Simulation summary

According to r²SCAN, Mg2HgGa [Fm-3m] has a theoretical band-gap energy of 0.00 eV. At the DD-r²SCANH with spin-orbit coupling level, CdTiB2O6 [R-3] shows a theoretical band-gap energy of 5.41 eV. According to HSE, SnAgLiS3 [Cc] has a theoretical band-gap energy of 1.93 eV. At the r²SCAN+rVV10 level, Hg2InSe3I [C2/m] shows a theoretical band-gap energy of 0.48 eV. According to r²SCAN, Mg2CaTeO6 [R3] has a theoretical band-gap energy of 3.88 eV. According to r²SCAN+rVV10, Sn2OF2 [P21/m] has a theoretical band-gap energy of 2.74 eV. According to HSE, Nb2BiLaO8 [C2] has a theoretical band-gap energy of 4.73 eV. At the vdW-DF3-opt2 level, PdSeS [P212121] shows a theoretical band-gap energy of 0.00 eV. When PdSeS (PdS2 type) is measured, the band gap is 0.65 eV.